Computed values

A Si atom (bonded to 3 O at 1.64 to 1.67 Å and 1 Si at 2.63 Å; 1.3 Å from the defect's centre; 3.6 Å into the amorphous SiO2 from the interface at the C face (000-1) of 4H-SiC) at an O vacancy (charge 0; 2.5 Å into the amorphous SiO2 from the interface at the C face (000-1) of 4H-SiC) in a stack of SiO2 on the polar faces of 4H-SiC was studied in r2SCAN ΔSCF on HSE06 geometries (remark: atoms' shifts narrowly missed their lab check; one small model of the interface; the frozen core made Si's shifts 12% too large in test molecules; includes this model's interface dipole), where its Si 2p binding energy shift with respect to the average in the interior of defect-free 4H-SiC equals 1.71 eV.

A Si atom (bonded to 3 O at 1.64 to 1.69 Å and 1 S at 2.00 Å; bonded to the added S; 3.1 Å into the amorphous SiO2 from the interface) at a Si dangling bond (backed by three O) with added S (charge -1; 2.9 Å into the amorphous SiO2 from the interface) in a stack of (001)Si/SiO<sub>2</sub> structure was studied in r2SCAN ΔSCF on HSE06 geometries (remark: atoms' shifts narrowly missed their lab check; one small model of the interface; the frozen core made Si's shifts 12% too large in test molecules; includes this model's interface dipole), where its Si 2p binding energy shift with respect to the average in the interior of defect-free silicon equals 1.92 eV.